Simulation summary

- hexagonal Ru5W (#189), (10-10) slab, thickness t = 8.2 Å: DFT-HSE06 density of states within about 0.2 eV of the Fermi energy 0.896 states/eV per atom
- tetragonal Pd3RuSc4 (#123), (110) slab, thickness t = 11.3 Å: DFT-HSE06 (remark: doubtful) density of states within about 0.2 eV of the Fermi energy 0.517 states/eV per atom
- tetragonal Ni4LaSi2 (#140), (101) slab, thickness t = 10.3 Å: r2SCAN+rVV10 density of states within about 0.2 eV of the Fermi energy 0.673 states/eV per atom
- GaSb (R-3m), (10-11) surface, 11.1 Å film: r2SCAN+SOC density of states within about 0.2 eV of the Fermi energy 0.399 states/eV per atom
- tetragonal Pt5Ru (#123), (101) slab, thickness t = 8.0 Å: HSE12 density of states within about 0.2 eV of the Fermi energy 0.726 states/eV per atom
- MoPt4 (I4/mmm), (110) surface, 5.8 Å film: r2SCAN+SOC density of states within about 0.2 eV of the Fermi energy 1.170 states/eV per atom
- tetragonal AlCo8 (#139), (001) slab, thickness t = 3.5 Å: DFT-PBEsol density of states within about 0.2 eV of the Fermi energy 1.190 states/eV per atom, maximum site-projected spin moment 1.734 μ_B
- TaTi2, (10-11) film, about 9 Å thick, with zirconium in place of the outermost titanium: WC density of states within about 0.2 eV of the Fermi energy 1.549 states/eV per atom